{"compound": "SiH2Cl2/Cu(111)", "method": "r2SCAN+rVV10//rev-vdW-DF2", "remark": "the same calculation in rev-vdW-DF2 missed its lab check", "adsorption energy E_ads (negative = bound) [eV]": -0.86, "ΔE_form with HCl, SiH4 and H2 gases as the energy reference [eV]": -2.52}
{"compound": "(Al, Ta) co-doped rutile TiO2 with 1 Al and 1 Ta on Ti sites in 16 formula units", "system": "lowest arrangement found, stress-free, space group Fmmm", "method": "DD-PBE0 on r2SCAN+rVV10 geometries", "remark": "not checked against measurements", "computed band gap Eg [eV]": 3.09}
{"compound": "Si(001)(2×1)-H", "system": "loss peak (mostly the Ge-H stretch of GeH2 bonded to two Si; the lower in wavenumber of 2 such) in the infrared difference spectrum (after less before, reacting groups only, field normal to the surface, 20 cm-1 line width) of the step H* + H* → H2(g) (with one atom from each of two neighbouring top atoms that aren't dimerised (SiH-H and GeH-H); each site atom also has an outer H), simulation cell of 2.4 nm²", "method": "r2SCAN+rVV10", "remark": "not checked against measurements; this method's intensities are noisy on Si and Ge, and weak ones by twofold or more; the product may have lower forms", "lost infrared intensity, normalised to one cell and quoted for a single line of matching height [km/mol]": 4.0}
{"compound": "Ir(111)-(2×2) with 0.25 ML of O in fcc sites", "system": "surface Ir atom (bonded to 9 Ir, and to C of the adsorbate; 1.1 Å below the adsorbate-free surface's top heavy atom; one of 2 alike) beside intact adsorbed MgCp2, adsorption density 0.98 nm⁻²", "method": "RPBE ΔSCF on r2SCAN+rVV10 geometries", "remark": "its lab check passed, but had no case like this; partly dissociated, with a bond stretched by over 18%", "Ir 4f7/2 core-level binding energy relative to EF (calibrated against one experimental peak) [eV]": 60.38, "Ir 4f7/2 relative binding energy (substrate line set to zero) [eV]": -0.43}
{"compound": "amorphous HfO2 with 6.7 OH per nm²", "system": "reaction C3H7Cl2Si* + H* → C3H8 + Cl2Si* at a full inhibitor layer of trichloro(propyl)silane (bound by Si(nPr)Cl3 + H* → SiC3H7Cl2* + HCl; 2.5 per nm²), 1.19 nm² cell", "method": "transition-state theory on rev-vdW-DF2//r2SCAN+rVV10", "remark": "r2SCAN+rVV10 missed its lab check on layers' densities and losses; a lower path may exist; one patch of a glass that a learned potential made; with estimated vibrations", "log10 k_fwd (k_fwd in s⁻¹) at 250 °C": -8.9}
{"compound": "gas-phase reaction BH2(NHMe) → BH3 + HN=CH2", "method": "transition-state theory on ωB97M(2)//PBE0-D3(BJ)", "remark": "not checked against measurements; the saddle lies below the separated products", "log10 of the high-pressure-limit unimolecular rate constant k∞ in s⁻¹ at 200 °C": -13.5, "log10 of the high-pressure-limit unimolecular rate constant k∞ in s⁻¹ at 300 °C": -8.8, "log10 of the high-pressure-limit unimolecular rate constant k∞ in s⁻¹ at 400 °C": -5.5}
{"compound": "2×1 reconstruction of the clean Si(001) surface", "system": "reaction Si2H6(g) → Si2H5* + H* (dissociative adsorption; Si2H5 goes to the Sb atom and H to the Si atom) at the two atoms of one dimer (bare Si and bare Sb), surface supercell of 2.36 nm²", "method": "HSE06-D3(BJ)//r2SCAN+rVV10", "remark": "not checked against measurements", "adsorption energy before reaction (negative if bound) [eV]": -0.83, "energy of the product at the best site found, relative to the separated reactants [eV]": -1.27}
{"compound": "TaAl3", "space_group": "No. 139", "system": "D022 structure, in tension along [110], other stresses relaxed", "method": "r2SCAN", "remark": "not checked against measurements", "engineering strain corresponding to the ideal tensile strength [%]": 17.5}
{"compound": "decomposition of adsorbed CHCHC to adsorbed CHC and adsorbed CH on Al/Sc-terminated Al3Sc(111)", "method": "harmonic transition-state theory on RPBE//rev-vdW-DF2", "remark": "the saddle has no imaginary mode on a rigid slab", "log₁₀ of the forward rate constant kf (s⁻¹) at 200 °C": -0.6, "log₁₀ of the forward rate constant kf (s⁻¹) at 300 °C": 2.0, "log₁₀ of the forward rate constant kf (s⁻¹) at 400 °C": 3.8, "log10(k_rev/s⁻¹) at 300 °C, per site at unit coverages": 8.4}
{"compound": "interstitial Al in amorphous AlN", "system": "EF at midgap", "method": "DD-PBE0 on r2SCAN geometries", "remark": "not checked against measurements; a learned potential made the glass", "equilibrium charge state [e]": 3}
{"compound": "hydroxylated (0001) surface of α-Al2O3 at a bridging OH coverage of 15.3 nm⁻²", "system": "band of the O-H stretch of hydrogen-bonded OH bonded to two Al (one mode per cell) at the reacting site after the step O-HfCl3* + H2O → O-HfCl2(OH)* + HCl (earlier: HfCl4 binds at O-H and loses Cl as HCl), simulation cell of 1.4 nm²", "method": "PBEsol", "remark": "not checked against measurements; the product may have lower forms; rough, from few k-points", "IIR per cell (in-plane, x + y) [km/mol]": 230}
{"compound": "gaseous S(OH)⁺", "system": "triplet, cation of: hydroxosulfur", "method": "PBE0-D3(BJ)//ωB97X-D3(BJ)", "remark": "the singlet is spin-contaminated, so the true gap is probably about twice this", "electronic energy of the singlet state with respect to the triplet state [eV]": 0.27}
{"compound": "ZnO", "space_group": "No. 186", "system": "S_O at the (11-20) prismatic stacking fault, R = 1/2[1-101], q = 0", "method": "PBEsol on r2SCAN geometries", "remark": "not checked against measurements", "E_seg at the site nearest the fault plane, negative for binding [eV]": -0.095}
{"compound": "interstitial H in amorphous InGaZnO4 (cooled at 270 K/ps)", "system": "mean over samples", "method": "HSE06", "remark": "a learned potential made the glass; the activation energy is too high, to judge by measurements", "long-range migration barrier from the lowest-energy site, charge state +1 [eV]": 1.38}
{"compound": "gas-phase ion-pair dissociation e⁻ + AlH2(OH) → AlH(OH)⁺ + H⁻ + e⁻", "method": "r2SCAN-D4//ωB97X-D3(BJ)", "remark": "not checked against measurements", "thermodynamic energy threshold E_thr at 0 K [eV]": 9.96}
{"compound": "amorphous Si4O5N2", "system": "one Kr atom", "method": "rev-vdW-DF2 on r2SCAN+rVV10 geometries", "remark": "not checked against measurements; a learned potential made the glass", "activation energy for permeation, from the gas phase to the top of the easiest path through the glass (median of 5 cells) [eV]": 2.95, "overall diffusion barrier along the optimal minimum-energy path (MEP) through the glass, referenced to the lowest-energy site (5-cell median) [eV]": 3.17}
{"compound": "amorphous In-Zn oxide (In:Zn = 1:2)", "system": "Zn atom (bonded to 5 O; 2.98 Å from the defect) at interstitial H (charge +1; as a hydroxyl; nearest metals Zn at 2.5 Å, Zn at 2.6 Å, In at 2.6 Å, In at 2.6 Å and Zn at 2.8 Å)", "method": "LAK on r2SCAN geometries", "remark": "such values missed their lab check; a learned potential made the glass", "⁶⁷Zn quadrupole coupling constant (C_Q) [MHz]": -16.3}
{"compound": "the reaction CH3CH2OH* → CH2CH2OH* + H* on Ru(0001) precovered with 1.3 PhEt per nm²", "system": "1.59 nm² cell, PhEt: ethylbenzene", "method": "RPBE//rev-vdW-DF2", "remark": "not checked against measurements", "reaction energy at infinite separation of the adsorbed species [eV]": 0.29}
{"compound": "amorphous SiO2 with 4.1 OH per nm²", "system": "C atom (in a molecule with no bond to the surface; bonded to 2 H, O and C; C-O 1.43 Å, C-C 1.51 Å; one of 2 alike) of intact adsorbed (3-aminopropyl)triethoxysilane, coverage 0.69 per nm²", "method": "HSE06 ΔSCF on r2SCAN+rVV10 geometries", "remark": "not checked against measurements; one small patch, and a learned potential made the glass; the surface is metastable, as it has a lower form", "core-level C 1s binding-energy shift (relative to C bonded to 2 H, O and C in gaseous APTES) [eV]": 0.66}
{"compound": "AlN", "space_group": "P63mc", "system": "recoiling Al atom, wurtzite structure, bonded to 4 N, 192-atom cell at 0 K, kicked about 3° off the line of one of its bonds, towards that neighbour, 3° from pointing at a bonded neighbour, 108° from the c axis, on a line that passes 0.1 Å from the N atom 1.9 Å ahead, one trajectory after a recoil of 20.6 eV", "method": "PBEsol on r2SCAN geometries", "remark": "not checked against measurements", "highest potential energy of any trajectory frame, referenced to the ideal crystal [eV]": 14.70}
{"compound": "amorphous In-Ga-Zn oxide (In:Ga:Zn = 2:1:1)", "system": "O atom (bonded to 2 In and 1 Ga at 1.83 to 2.16 Å), defect-free, quenched sample 7", "method": "LAK on r2SCAN geometries", "remark": "such values missed their lab check; a learned potential made the glass", "¹⁷O quadrupolar coupling constant C_Q [MHz]": 4.98}
{"compound": "the gas-phase reaction BiPh3 + HF → BiPh2F + C6H6", "method": "transition-state theory on ωB97M-V//PBE0-D3(BJ)", "remark": "not checked against measurements; the barrier from the reactants' complex may be much higher", "common logarithm of the pseudo-unimolecular rate constant in s⁻¹ at 200 °C with the co-reactant at 100 Pa": -5.3, "common logarithm of the pseudo-unimolecular rate constant in s⁻¹ at 300 °C with the co-reactant at 100 Pa": -3.9, "common logarithm of the pseudo-unimolecular rate constant in s⁻¹ at 400 °C with the co-reactant at 100 Pa": -3.0}
{"compound": "the gas-phase reaction La(iPrCp)3 + NH3 → La(iPrCp)2(NH2) + iPrCpH", "method": "ωB97M(2)//PBE0-D3(BJ)", "remark": "not checked against measurements", "ΔH(298 K) of reaction [kJ mol⁻¹]": 136.9}
{"compound": "H dissociation step AlH(N(CH3)3)(ad) → Al(N(CH3)3)(ad) + H(ad) on the Al/Ir-terminated IrAl(110) slab", "method": "optB88-vdW//rev-vdW-DF2", "remark": "this method puts whole depositions too far uphill; a bond is so stretched that an adsorbate may be little more than its pieces", "reaction energy at infinite separation of the adsorbed species [eV]": -0.32}